Relaxed structures from a DFT study of O on Sb's site at the Al core of the 90° Shockley partial in AlSb (F-43m)

They can include metastable forms and reference structures, such as a clean host or a free molecule. Learned potentials proposed many of the starting structures, and made any amorphous part.

The defect in the dipole's cell (Al288OSb287, charge +2, net moment 1 μB), relaxed in r2SCAN:
576
Lattice="21.3824 -21.4636 0.0156 23.9224 21.4636 -0.0279 0 0 17.4789" pbc="T T T"
Sb 17.089 -14.753 0.011
Al 19.618 -13.854 0.008
Sb 11.963 -11.208 0.024
Sb 19.567 -11.171 0.018
Al 14.491 -10.263 0.016
Al 22.095 -10.283 0.01
Al 29.611 -10.272 0.006
Sb 14.51 -7.559 0.019
Sb 22.115 -7.602 0.02
Sb 29.621 -7.605 0.01
Al 17.06 -6.673 0.024
Al 24.641 -6.707 0.011
Al 32.132 -6.735 0.027
Al 9.434 -6.64 0.014
Sb 32.191 -4.06 0.023
Sb 17.135 -3.983 0.033
Sb 24.751 -4.025 0.013
Sb 9.446 -3.933 0.006
Al 19.708 -3.125 0.019
Al 27.279 -3.118 0.001
Sb 19.95 -0.449 0.032
Al 22.536 0.452 0.004
Sb 22.964 3.11 0.003
Sb 38.614 3.081 0.004
Al 18.015 4.02 -0.002
Al 25.517 4.026 0
Sb 33.324 6.629 0.032
Sb 18.159 6.69 0.008
Sb 25.668 6.704 0.001
Sb 10.733 6.86 -0.008
Al 35.875 7.548 -0.001
Al 20.666 7.591 0.002
Al 28.212 7.593 0.004
Al 13.236 7.681 0.001
Sb 13.229 10.318 0
Sb 20.718 10.265 0.005
Sb 28.275 10.28 -0.002
Al 15.737 11.158 0.036
Al 23.225 11.177 -0.005
Al 30.813 11.177 0.013
Sb 23.204 13.858 -0.013
Sb 30.824 13.877 -0.007
Al 18.205 14.69 -0.01
Al 25.717 14.755 -0.019
Al 33.296 3.927 0.084
Al 10.803 4.232 0.073
Sb 15.708 13.812 0.078
Al 34.719 -3.269 0.213
Al 11.991 -2.879 0.184
Sb 35.262 -0.66 0.731
Al 12.121 -0.268 0.737
Sb 37.917 -0.66 1.919
Sb 7.909 -0.396 2.028
Sb 11.927 2.897 2.048
Sb 31.316 -0.5 2.126
Sb 15.979 -0.379 2.118
Al 5.246 0.463 2.11
Al 26.386 0.457 2.109
Al 42.877 0.477 2.118
Al 7.152 4.047 2.148
Al 14.256 4.108 2.134
Al 24.332 18.33 2.145
Sb 24.046 21.01 2.103
Sb 18.537 -18.324 2.177
Al 21.054 -17.425 2.171
Sb 20.902 -14.752 2.184
Sb 28.412 -14.749 2.181
Al 15.765 -13.9 2.196
Al 23.414 -13.862 2.178
Sb 15.75 -11.195 2.203
Sb 23.354 -11.186 2.188
Sb 30.837 -11.148 2.198
Al 10.688 -10.288 2.209
Al 18.287 -10.278 2.204
Al 25.864 -10.29 2.185
Al 33.353 -10.322 2.196
Sb 33.341 -7.681 2.195
Sb 10.703 -7.583 2.199
Sb 18.31 -7.582 2.216
Sb 25.878 -7.614 2.19
Al 13.25 -6.68 2.226
Al 20.856 -6.701 2.203
Al 28.385 -6.716 2.189
Sb 5.531 -4.01 2.179
Sb 20.956 -4.016 2.21
Sb 28.474 -4.041 2.185
Al 38.272 -3.301 2.186
Al 30.988 -3.173 2.202
Al 8.066 -3.098 2.155
Al 15.846 -3.072 2.217
Al 23.506 -3.123 2.19
Sb 23.799 -0.451 2.169
Al 18.643 0.452 2.198
Sb 4.688 3.105 2.151
Sb 19.192 3.093 2.187
Sb 26.79 3.115 2.171
Al 37.199 3.878 2.188
Al 21.727 4.006 2.184
Al 29.383 3.981 2.177
Sb 37.143 6.594 2.177
Sb 21.891 6.683 2.185
Sb 29.485 6.668 2.181
Sb 14.427 6.759 2.177
Al 32.047 7.531 2.225
Al 16.938 7.596 2.188
Al 24.412 7.598 2.182
Al 9.498 7.671 2.182
Sb 32.082 10.236 2.196
Sb 16.972 10.256 2.208
Sb 24.477 10.279 2.18
Al 19.471 11.158 2.188
Al 27.002 11.178 2.178
Sb 19.445 13.83 2.186
Sb 26.994 13.864 2.167
Al 21.94 14.743 2.172
Al 29.522 14.764 2.168
Sb 21.837 17.42 2.156
Al 35.839 -6.838 2.305
Sb 13.291 -3.999 2.259
Sb 34.536 3.027 2.32
Sb 35.801 -4.189 2.43
Al 33.775 0.452 2.65
Sb 11.935 -0.345 4.043
Sb 41.554 -0.456 4.243
Al 9.081 0.541 4.247
Al 38.951 0.455 4.218
Al 10.873 4.091 4.171
Al 24.809 -17.443 4.346
Sb 3.934 -0.465 4.264
Sb 27.526 -0.457 4.33
Al 1.369 0.46 4.297
Al 30.048 0.454 4.252
Sb 8.416 3.147 4.323
Sb 15.463 3.175 4.324
Al 41.144 4.026 4.329
Sb 10.758 6.75 4.331
Al 25.709 14.744 4.349
Sb 25.608 17.423 4.332
Al 20.577 18.337 4.332
Sb 22.312 -18.344 4.354
Sb 17.087 -14.759 4.376
Sb 24.661 -14.773 4.362
Al 19.618 -13.861 4.369
Al 27.153 -13.868 4.359
Sb 11.959 -11.224 4.39
Sb 19.569 -11.179 4.379
Sb 27.089 -11.203 4.372
Al 14.492 -10.283 4.399
Al 22.096 -10.289 4.374
Al 29.581 -10.302 4.377
Sb 29.57 -7.654 4.378
Sb 14.511 -7.583 4.414
Sb 22.116 -7.608 4.379
Al 32.091 -6.876 4.378
Al 9.416 -6.672 4.378
Al 17.048 -6.653 4.401
Al 24.64 -6.713 4.374
Sb 32.082 -4.245 4.365
Sb 39.508 -4.093 4.396
Sb 9.388 -3.965 4.36
Sb 24.742 -4.034 4.37
Sb 17.114 -3.948 4.42
Al 4.199 -3.146 4.352
Al 11.954 -3.052 4.407
Al 19.696 -3.109 4.395
Al 27.266 -3.131 4.364
Sb 19.907 -0.432 4.396
Al 22.531 0.451 4.362
Al 14.829 0.562 4.357
Sb 22.967 3.106 4.362
Sb 30.639 3.081 4.389
Sb 38.595 3.11 4.35
Al 18.001 4.02 4.366
Al 25.522 4.013 4.354
Sb 33.314 6.616 4.438
Sb 18.145 6.691 4.377
Sb 25.668 6.693 4.36
Al 35.872 7.53 4.371
Al 20.658 7.583 4.368
Al 28.211 7.582 4.361
Al 13.232 7.664 4.358
Sb 13.219 10.309 4.374
Sb 20.713 10.256 4.368
Sb 28.269 10.27 4.359
Al 15.739 11.123 4.4
Al 23.219 11.169 4.364
Al 30.806 11.163 4.371
Sb 15.725 13.771 4.444
Sb 23.197 13.848 4.356
Sb 30.806 13.862 4.355
Al 18.202 14.701 4.379
Al 33.279 3.913 4.505
Al 34.505 -3.293 4.606
Sb 33.987 -0.676 5.145
Sb 31.319 -0.668 6.304
Sb 7.711 -0.463 6.367
Al 5.133 0.45 6.449
Al 42.842 0.463 6.434
Sb 24.039 21.015 6.447
Sb 18.509 -18.336 6.544
Al 21.033 -17.438 6.54
Sb 28.409 -14.759 6.537
Al 23.403 -13.873 6.549
Sb 30.844 -11.173 6.548
Sb 5.489 -4.047 6.546
Al 30.941 -3.298 6.537
Al 8.014 -3.145 6.527
Sb 23.795 -0.451 6.54
Sb 37.927 -0.508 6.453
Al 26.354 0.471 6.528
Al 11.946 0.63 6.495
Sb 4.681 3.106 6.506
Sb 26.767 3.127 6.548
Sb 11.956 3.261 6.493
Al 7.152 4.037 6.501
Al 21.741 4.007 6.547
Al 29.344 4.01 6.546
Sb 14.452 6.784 6.549
Al 9.503 7.634 6.504
Al 24.418 7.589 6.547
Sb 24.473 10.27 6.548
Al 26.998 11.16 6.545
Sb 26.977 13.844 6.536
Al 29.502 14.731 6.537
Al 21.944 14.752 6.538
Sb 21.837 17.431 6.52
Al 24.332 18.335 6.512
Sb 20.888 -14.763 6.555
Al 15.812 -13.859 6.572
Sb 15.775 -11.17 6.583
Sb 23.342 -11.197 6.56
Al 10.69 -10.297 6.575
Al 18.307 -10.268 6.565
Al 25.852 -10.304 6.557
Al 33.348 -10.307 6.571
Sb 33.338 -7.66 6.583
Sb 10.692 -7.589 6.569
Sb 18.328 -7.58 6.569
Sb 25.858 -7.632 6.562
Al 28.365 -6.752 6.564
Al 35.848 -6.835 6.637
Al 20.87 -6.7 6.564
Al 13.227 -6.644 6.587
Sb 28.424 -4.089 6.559
Sb 20.973 -4.019 6.563
Sb 13.243 -3.927 6.607
Al 38.239 -3.188 6.558
Al 23.519 -3.123 6.556
Al 15.824 -3.032 6.612
Al 18.62 0.474 6.591
Sb 19.201 3.108 6.553
Al 37.297 4.001 6.573
Al 14.45 4.14 6.561
Sb 21.894 6.686 6.551
Sb 29.47 6.689 6.554
Sb 37.204 6.683 6.554
Al 16.963 7.618 6.571
Al 32.028 7.559 6.594
Sb 16.979 10.273 6.588
Sb 32.073 10.254 6.565
Al 19.484 11.152 6.555
Sb 19.459 13.816 6.55
Sb 35.817 -4.184 6.713
Sb 15.906 -0.327 6.704
Sb 34.748 3.081 6.693
Al 35.486 0.499 7.009
Sb 27.694 -0.451 8.647
Al 8.701 0.448 8.649
Al 39.193 0.441 8.586
Al 30.304 0.453 8.605
Sb 22.314 -18.345 8.72
Al 24.815 -17.444 8.713
Sb 24.672 -14.769 8.73
Al 19.619 -13.857 8.744
Al 27.167 -13.86 8.724
Sb 27.112 -11.186 8.737
Al 22.095 -10.284 8.745
Al 29.612 -10.28 8.733
Sb 22.116 -7.602 8.75
Sb 29.622 -7.611 8.745
Al 24.64 -6.703 8.744
Sb 9.295 -4.054 8.741
Sb 39.502 -4.115 8.718
Sb 24.751 -4.021 8.741
Al 4.201 -3.141 8.731
Al 19.722 -3.123 8.75
Al 27.279 -3.114 8.736
Sb 3.942 -0.456 8.681
Sb 11.2 -0.514 8.729
Sb 41.716 -0.462 8.661
Sb 19.975 -0.448 8.724
Al 1.35 0.453 8.681
Al 22.554 0.454 8.716
Sb 8.347 3.113 8.69
Sb 22.969 3.112 8.736
Sb 30.673 3.104 8.705
Sb 38.615 3.079 8.744
Al 25.52 4.023 8.734
Al 41.146 4.028 8.721
Al 10.756 4.161 8.684
Sb 25.664 6.698 8.737
Sb 10.728 6.801 8.703
Al 35.874 7.547 8.74
Al 20.702 7.621 8.743
Al 28.206 7.577 8.742
Al 13.228 7.664 8.726
Sb 13.22 10.303 8.731
Sb 20.731 10.288 8.745
Sb 28.257 10.259 8.737
Al 23.236 11.186 8.733
Sb 30.772 13.825 8.732
Sb 23.203 13.864 8.726
Al 18.204 14.688 8.727
Al 25.714 14.753 8.721
Sb 25.609 17.433 8.704
Al 20.581 18.319 8.711
Sb 17.091 -14.758 8.756
Sb 11.96 -11.209 8.766
Sb 19.568 -11.174 8.75
Al 14.488 -10.262 8.766
Sb 14.506 -7.552 8.772
Al 9.375 -6.736 8.755
Al 17.061 -6.679 8.754
Al 32.132 -6.737 8.76
Sb 32.192 -4.061 8.76
Sb 17.147 -3.988 8.75
Al 11.825 -3.148 8.762
Sb 15.619 3.275 8.772
Al 33.295 3.927 8.822
Al 18.116 4.093 8.759
Sb 33.322 6.628 8.771
Sb 18.198 6.747 8.756
Al 30.793 11.138 8.752
Al 15.732 11.152 8.771
Sb 15.706 13.808 8.815
Al 34.721 -3.269 8.951
Al 14.989 0.71 9.129
Sb 35.264 -0.66 9.471
Al 12.728 0.78 10.464
Sb 37.921 -0.66 10.657
Al 26.404 0.46 10.838
Sb 18.537 -18.328 10.919
Al 21.053 -17.426 10.911
Sb 20.902 -14.752 10.923
Sb 28.404 -14.759 10.911
Al 15.764 -13.897 10.939
Al 23.414 -13.861 10.915
Sb 15.749 -11.189 10.949
Sb 23.354 -11.184 10.925
Sb 30.837 -11.162 10.922
Al 18.291 -10.285 10.937
Al 25.863 -10.284 10.918
Al 33.35 -10.321 10.927
Sb 33.339 -7.68 10.929
Sb 10.71 -7.565 10.942
Sb 18.317 -7.592 10.943
Sb 25.876 -7.609 10.925
Al 20.861 -6.707 10.935
Al 28.386 -6.716 10.923
Al 13.242 -6.592 10.949
Sb 5.492 -4.04 10.928
Sb 20.971 -4.023 10.936
Sb 28.472 -4.038 10.921
Al 38.273 -3.302 10.925
Al 30.987 -3.173 10.938
Al 8.018 -3.14 10.94
Al 23.519 -3.121 10.924
Sb 7.71 -0.456 10.935
Sb 31.309 -0.498 10.861
Sb 23.827 -0.45 10.885
Al 5.123 0.454 10.914
Al 42.883 0.474 10.863
Sb 4.665 3.108 10.894
Sb 19.258 3.116 10.946
Sb 26.797 3.12 10.908
Sb 11.965 3.3 10.855
Al 37.198 3.878 10.928
Al 7.137 4.038 10.874
Al 21.777 4.024 10.936
Al 29.388 3.984 10.916
Al 14.409 4.258 10.901
Sb 37.143 6.596 10.918
Sb 21.913 6.697 10.929
Sb 29.489 6.672 10.921
Sb 14.467 6.879 10.931
Al 24.429 7.604 10.926
Al 9.49 7.653 10.893
Al 16.987 7.656 10.938
Sb 32.087 10.243 10.938
Sb 24.479 10.283 10.921
Al 19.492 11.184 10.931
Al 27.002 11.172 10.92
Sb 19.453 13.85 10.927
Sb 26.98 13.854 10.911
Al 29.505 14.74 10.917
Al 21.949 14.754 10.915
Sb 21.841 17.428 10.899
Al 24.337 18.333 10.892
Sb 24.056 21.014 10.857
Al 10.696 -10.278 10.953
Al 35.839 -6.839 11.042
Sb 13.273 -3.857 10.953
Al 15.918 -3.097 10.957
Sb 16.385 -0.455 11.048
Al 18.921 0.452 10.999
Al 32.052 7.536 10.966
Sb 16.991 10.304 10.952
Sb 34.534 3.028 11.059
Sb 35.801 -4.189 11.168
Al 33.771 0.452 11.386
Sb 41.554 -0.454 12.986
Al 9.106 0.545 13.017
Al 30.047 0.455 12.992
Al 38.951 0.456 12.957
Sb 22.309 -18.339 13.101
Al 24.804 -17.434 13.095
Sb 17.088 -14.758 13.115
Sb 24.659 -14.765 13.103
Al 19.62 -13.86 13.108
Al 27.15 -13.857 13.091
Sb 11.962 -11.212 13.133
Sb 19.57 -11.177 13.118
Sb 27.088 -11.195 13.104
Al 22.098 -10.288 13.112
Al 29.585 -10.307 13.107
Al 14.483 -10.243 13.131
Sb 29.571 -7.657 13.111
Sb 22.116 -7.607 13.119
Sb 14.497 -7.526 13.144
Al 32.091 -6.875 13.116
Al 17.064 -6.685 13.138
Al 24.64 -6.711 13.113
Al 9.435 -6.643 13.126
Sb 32.08 -4.244 13.102
Sb 39.508 -4.087 13.137
Sb 24.742 -4.03 13.111
Sb 9.423 -3.93 13.114
Al 4.201 -3.148 13.116
Al 19.735 -3.127 13.133
Al 27.268 -3.129 13.104
Sb 3.905 -0.468 13.09
Sb 27.524 -0.454 13.072
Sb 12.012 -0.225 13.118
Al 1.351 0.463 13.075
Al 22.656 0.45 13.123
Al 15.038 0.555 13.125
Sb 8.375 3.138 13.056
Sb 23.004 3.115 13.116
Sb 30.64 3.083 13.13
Sb 38.595 3.11 13.09
Sb 15.489 3.201 13.086
Al 18.032 4.032 13.112
Al 25.548 4.024 13.102
Al 41.144 4.026 13.069
Al 10.78 4.177 13.054
Sb 18.162 6.705 13.121
Sb 25.683 6.704 13.106
Sb 10.743 6.819 13.079
Al 35.874 7.539 13.112
Al 20.674 7.592 13.11
Al 28.224 7.593 13.104
Al 13.229 7.709 13.113
Sb 13.214 10.346 13.117
Sb 20.721 10.265 13.11
Sb 28.28 10.281 13.103
Al 15.742 11.14 13.146
Al 23.226 11.174 13.107
Al 30.818 11.178 13.114
Sb 23.2 13.852 13.1
Sb 30.823 13.879 13.099
Al 18.205 14.709 13.122
Al 25.712 14.745 13.097
Sb 25.609 17.423 13.081
Al 20.578 18.34 13.075
Sb 17.155 -4 13.155
Al 11.988 -2.965 13.167
Sb 20.097 -0.463 13.183
Al 33.28 3.917 13.245
Sb 33.317 6.622 13.18
Sb 15.726 13.785 13.186
Al 34.504 -3.293 13.345
Sb 33.983 -0.675 13.882
Sb 31.316 -0.669 15.045
Sb 37.923 -0.505 15.192
Sb 7.822 -0.412 15.183
Al 5.201 0.47 15.226
Al 42.83 0.466 15.183
Sb 4.688 3.117 15.249
Al 7.147 4.077 15.242
Sb 24.019 21.015 15.21
Sb 18.509 -18.332 15.286
Al 21.033 -17.431 15.286
Sb 20.888 -14.756 15.298
Sb 28.406 -14.727 15.27
Al 23.404 -13.867 15.293
Al 15.81 -13.85 15.303
Sb 15.772 -11.159 15.307
Sb 23.342 -11.191 15.301
Sb 30.84 -11.147 15.295
Al 10.699 -10.271 15.318
Al 18.309 -10.271 15.309
Al 25.854 -10.302 15.297
Al 33.348 -10.292 15.323
Sb 10.716 -7.557 15.312
Sb 18.33 -7.587 15.32
Sb 25.857 -7.63 15.302
Sb 33.337 -7.648 15.327
Al 28.367 -6.755 15.302
Al 20.872 -6.706 15.31
Al 13.236 -6.568 15.337
Sb 28.422 -4.09 15.298
Sb 5.54 -4.018 15.295
Sb 20.979 -4.026 15.319
Al 30.94 -3.299 15.277
Al 38.238 -3.185 15.299
Al 8.076 -3.101 15.303
Al 15.864 -3.066 15.325
Al 23.526 -3.126 15.305
Sb 23.833 -0.455 15.329
Al 18.744 0.46 15.306
Al 26.379 0.473 15.291
Sb 19.216 3.107 15.295
Sb 26.779 3.131 15.299
Sb 11.925 3.393 15.299
Al 21.751 4.014 15.291
Al 29.352 4.017 15.292
Al 37.297 4.003 15.312
Al 14.418 4.202 15.297
Sb 21.902 6.691 15.296
Sb 29.478 6.697 15.298
Sb 37.205 6.685 15.292
Sb 14.459 6.836 15.286
Al 16.972 7.637 15.31
Al 24.425 7.598 15.29
Al 32.035 7.572 15.337
Al 9.498 7.667 15.27
Sb 16.987 10.288 15.329
Sb 24.483 10.279 15.291
Sb 32.084 10.27 15.307
Al 19.49 11.16 15.296
Al 27.008 11.175 15.289
Sb 19.462 13.821 15.292
Sb 26.998 13.861 15.28
Al 21.946 14.755 15.281
Al 29.527 14.757 15.284
Sb 21.836 17.433 15.263
Al 24.331 18.337 15.259
Al 35.848 -6.828 15.38
Sb 13.252 -3.838 15.4
Sb 16.11 -0.386 15.374
Sb 34.748 3.082 15.432
Sb 35.816 -4.179 15.453
Al 35.483 0.499 15.747
Al 12.127 0.803 15.77
O 10.848 0.422 17.041
Al 39.184 0.443 17.327
Al 9.08 0.651 17.278
Sb 27.703 -0.455 17.408
Sb 41.702 -0.463 17.403
Sb 3.962 -0.446 17.419
Al 1.361 0.461 17.423
Al 30.31 0.451 17.352
Al 14.584 0.622 17.387
Sb 30.676 3.103 17.448
Sb 8.371 3.221 17.421
Sb 25.621 17.437 17.442
Sb 22.323 -18.338 17.461
Al 24.827 -17.439 17.459
Sb 24.675 -14.765 17.472
Al 27.17 -13.854 17.472
Sb 27.113 -11.182 17.48
Sb 39.5 -4.114 17.458
Al 4.218 -3.131 17.469
Sb 15.502 3.173 17.468
Al 41.143 4.032 17.459
Al 20.577 18.32 17.451
